Computed values

With r²SCAN, we obtain for O vacancy near the amorphous SiO2/amorphous InGaZnO4 interface (model 2) (1.8 Å into the amorphous SiO2 from interface 2, total charge +1, reaction: H in the O vacancy → the vacancy + H on a nearby anion) (remark: one path at one site in one model; only H's modes are counted; not checked against measurements) a ZPE(TS) − ZPE(initial state), H isotope of -0.103 eV, a zero-point energy contribution to the forward reaction barrier for deuterium of -0.073 eV, a ZPVE correction to the reverse reaction barrier with H of -0.179 eV, a zero-point vibrational energy correction to the reverse activation barrier, deuterium isotope of -0.127 eV, a zero-point energy correction to the reaction energy, with hydrogen of 0.076 eV and a ZPE(final state) − ZPE(initial state), D isotope of 0.054 eV.

With r²SCAN, we obtain for a Si dangling bond (backed by three O) near the interface of SiO2 on Si(110) (model 2) (3.5 Å into the amorphous SiO2 from interface 1, total charge 0, reaction: Si• + H2 → Si-H + H) (remark: one path at one site in one model; only H's modes are counted; the same calculation in HSE06 missed its lab check) a ZPE(TS) − ZPE(initial state), H isotope of -0.096 eV, a zero-point energy contribution to the forward reaction barrier for deuterium of -0.068 eV, a ZPVE correction to the reverse reaction barrier with H of -0.038 eV, a zero-point vibrational energy correction to the reverse activation barrier, deuterium isotope of -0.027 eV, a zero-point energy correction to the reaction energy, with hydrogen of -0.058 eV and a ZPE(final state) − ZPE(initial state), D isotope of -0.041 eV.

Calculations on a Si dangling bond backed by two C and one N near the nitrided SiO2/4H-SiC(11-20) interface (0.6 Å into the 4H-SiC from interface 2, total charge 0, reaction: Si• + H2O → Si-OH + H) with r²SCAN (remark: one path at one site in one model; the bonds that change differ from those named; an end point may not be fully relaxed; the reactants have a lower arrangement; only H's modes are counted; not checked against measurements) yield a ZPE(TS) − ZPE(initial state), H isotope of -0.175 eV, a zero-point energy contribution to the forward reaction barrier for deuterium of -0.123 eV, a ZPVE correction to the reverse reaction barrier with H of 0.054 eV, a zero-point vibrational energy correction to the reverse activation barrier, deuterium isotope of 0.038 eV, a zero-point energy correction to the reaction energy, with hydrogen of -0.229 eV and a ZPE(final state) − ZPE(initial state), D isotope of -0.162 eV.

Calculations on a silicon dangling bond with back bonds to two oxygen atoms and one silicon atom near the interface of SiO2 with Si0.75Ge0.25(110) strained to match the silicon lattice (1.4 Å into the amorphous SiO2 from interface 1, total charge -1, reaction: Si-H + H in a bond of the channel → bare Si + H2) with r²SCAN (remark: one path at one site in one model; the bonds that change differ from those named; the products have a lower arrangement; only H's modes are counted; the same calculation in HSE06 missed its lab check) yield a ZPE(TS) − ZPE(initial state), H isotope of -0.150 eV, a zero-point energy contribution to the forward reaction barrier for deuterium of -0.106 eV, a ZPVE correction to the reverse reaction barrier with H of -0.120 eV, a zero-point vibrational energy correction to the reverse activation barrier, deuterium isotope of -0.085 eV, a zero-point energy correction to the reaction energy, with hydrogen of -0.030 eV and a ZPE(final state) − ZPE(initial state), D isotope of -0.021 eV.